When La3In5 (#63) is calculated with OFR2, the electronic DOS in a window of about ±0.4 eV centered on the Fermi energy is 0.737 states/eV per atom.

We ran r2SCAN+rVV10 on Fe substituting for Pd in TiPd2 (#139) (1 out of 18) and found that its electronic DOS in a window of about ±0.4 eV centered on the Fermi energy is 0.635 states/eV per atom, its spin polarization ratio near the Fermi energy is -9.21 %, its net spin magnetisation per cell is 2.876 μB and its largest local magnetic moment (spin contribution) is 3.057 μB.